compound  space group  theory  result
Np2KI6  P-31m, No. 162  r2SCAN+rVV10  Fermi-level density of states g(E_F) in the presence of SOC 0.72 per eV per atom
Fr2S2  Immm, No. 71  r2SCAN+rVV10  b-axis hole effective mass 0.89 m_e; c-axis hole mass m_h,c 1.3 m_e; hole effective mass along a 1.9 m_e
double perovskite strontium yttrium ruthenate  -  hybrid DFT (HSE06)  calculated E_g (direct) 2.56 eV
ZrAgKSe3  P2_1/m, No. 11  r2SCAN+rVV10  b-axis hole effective mass 0.31 m_e; effective mass of holes in the [101] direction 1.1 m_e; effective hole mass 12° away from the [10−1] direction 7.4 m_e
Cu17MgLa  R3m, No. 160  DFT (r2SCAN)  partial DOS of La 5d states at E_F per eV and La atom 0.65; partial DOS of La 4f states at E_F per eV and La atom 0.085; partial DOS of Cu 3d states at E_F per eV and Cu atom 0.086
MnWV2  F-43m, No. 216  DFT (r2SCAN)  free-carrier plasma energy without interband screening 5.25 eV; lowest plasmon energy 10.91 eV; solar energy absorption of an opaque layer 37 %; fraction of daylight transmitted by a 10-nm-thick film 12 %; average interband ε₂ between 800 and 2500 nm 43
PtSe  P4_2/mmc, No. 131  DFT (r2SCAN)  11 component of the elastic stiffness tensor in Voigt notation 172 GPa; 12 component of the elastic stiffness tensor in Voigt notation 48.2 GPa; 13 component of the elastic stiffness tensor in Voigt notation 106 GPa; 33 component of the elastic stiffness tensor in Voigt notation 271 GPa; 44 component of the elastic stiffness tensor in Voigt notation 18.6 GPa; 66 component of the elastic stiffness tensor in Voigt notation 7.5 GPa
CrSc2Tl3Se6  C2/m, No. 12  r2SCAN+rVV10 shifted to the HSE06 gap  calculated blueshift of the absorption onset from the bandgap 0.66 eV; absorption threshold for vertical transitions at α = 10 μm⁻¹ 2.43 eV; coefficient of direct absorption for 589 nm light 6.8 per μm; η_max of an ideal 0.5 μm thick solar cell (direct transitions only) 12.0 %
CuIrCo2Sc4  R-3m, No. 166  DFT (r2SCAN)  Cu quadrupolar coupling magnitude 4.26 MHz; highest Cu NQR frequency 2.16 MHz
Sc3Pt3Al2  P63/mcm  DFT (r2SCAN)  400–700 nm absorption cross section per volume of a sphere in water in the small-particle limit 18 μm²/μm³; 700–1350 nm absorption cross section per volume of a sphere in water in the small-particle limit 6.2 μm²/μm³
TiSnB2O6  R-3, No. 148  DFT (r2SCAN)  energy spacing of the two uppermost valence bands 1.38 eV
AuMg6Li2  P-3m1, No. 164  DFT (r2SCAN)  ΔE_f -0.22 eV per atom
AgPd2Mg3Y3  P-62m, No. 189  DFT (r2SCAN)  dip position in the reflection spectrum 420 nm; minimum reflectance of the dip 48 %
Au7Sr2Sb  P-4m2, No. 115  DFT (r2SCAN)  atomic volume 23.3 Å3/atom
GaIn2NaF6  Fm-3m, No. 225  DFT (r2SCAN)  Ga–F nearest-neighbor distance 1.90 angstrom; Na–F nearest-neighbor distance 2.29 angstrom; In–F nearest-neighbor distance 2.97 angstrom
Al2MgSe4  R-3m, No. 166  r2SCAN + SOC  r²SCAN energy gap with spin-orbit interaction 1.65 eV
LaRh6Ge3Sb  P-6m2  DFT (r2SCAN)  free-carrier plasma frequency 3.25 eV; Fermi-surface rms average of v_F 4.14 ×10⁵ m/s; ρλ 20.7 ×10⁻¹⁶ Ω m²; minimum unscreened plasma frequency 2.98 eV; largest intraband plasma frequency 3.73 eV; ρλ product along the best axis 16.1 ×10⁻¹⁶ Ω m²
TaNbZn  Cmme  DFT (r2SCAN)  atomic volume 16.9 Å3/atom
Nb5EuK2O15  Pbam, No. 55  DFT (r2SCAN)  Pugh ratio (K/G) 1.80; compressional wave velocity 7.46 km s⁻¹; sound velocity v_T (shear mode) 4.21 km s⁻¹; average speed of sound 4.68 km s⁻¹; Debye temperature 586 K; minimal lattice thermal conductivity (k_min) 1.6 W/m·K
BiSn2Ag  R-3m, No. 166  r2SCAN+rVV10  ε_2^inter(3 eV) 7.4; ε_2^inter(5 eV) 3.1
AlAu2Ca  Pnma, No. 62  DFT (r2SCAN)  free-carrier plasma energy without interband screening 3.88 eV; smallest principal value of unscreened ħω_p 2.89 eV; lowest plasmon energy 10.27 eV; LSPR quality factor −ε′/ε″ (λ = 633 nm) 0.24; solar energy absorption of an opaque layer 37 %; fraction of daylight transmitted by a 10-nm-thick film 26 %
AlGa2Ca  Cmcm, No. 63  DFT (r2SCAN)  mean atoms-in-molecules (AIM) charge on Ca 1.32 e; mean atoms-in-molecules (AIM) charge on Ga -0.96 e; mean atoms-in-molecules (AIM) charge on Al 0.60 e
PdMn2Tl3Cl9  P-3m1, No. 164  r2SCAN+U+rVV10  ΔE_f -1.25 eV per atom
ScPd14Te  P4/mmm  DFT (r2SCAN)  400–700 nm absorption cross section per volume of a sphere in water in the small-particle limit 16 μm²/μm³; 700–1350 nm absorption cross section per volume of a sphere in water in the small-particle limit 4.2 μm²/μm³
Al2SrTe4  P4/nbm, No. 125  r2SCAN+rVV10  compression modulus 29 GPa
NiCo3  P6_3/mmc, No. 194  DFT (r2SCAN)  ΔE_f -0.02 eV per atom
C12H10Br2N2  P2_1/c, No. 14  r2SCAN+rVV10  46 component of the elastic stiffness tensor in Voigt notation 3.6 GPa
CrFeLa2O6  P2_1/c, No. 14  hybrid DFT (HSE06)  calculated E_g (direct) 3.19 eV
HfO2 (hafnium oxide)  Pbcn, No. 60  DFT (r2SCAN)  O quadrupolar coupling magnitude 1.13 MHz; highest O NQR frequency 0.335 MHz
C5H7ClNO4PZn  P2_1/c, No. 14  r2SCAN+rVV10  C 2p PDOS per atom integrated over occupied states 2.8; carbon 2p band centre (filled states only, valence band top at zero) -4.62 eV; P 3p PDOS per atom integrated over occupied states 1.1; phosphorus 3p band centre (filled states only, valence band top at zero) -5.09 eV; O 2p PDOS per atom integrated over occupied states 5.1; oxygen 2p band centre (filled states only, valence band top at zero) -2.87 eV
Sr3AcV2O8  C2  hybrid DFT (HSE06)  calculated E_g (direct) 1.88 eV; calculated E_g (with SOC) 1.63 eV
InNi5  Cmmm, No. 65  DFT (r2SCAN)  atomic volume 11.9 Å3/atom